DFT results

With HSE06, we obtain for Ti2TaVO8 (Imm2) a largest local magnetic moment (spin contribution) of 1.646 μ_B.

Calculations on a 2D form of CaMnCl6 (C2, monoclinic) (1 layer) with LDA yield a largest local magnetic moment (spin contribution) of 3.087 μ_B.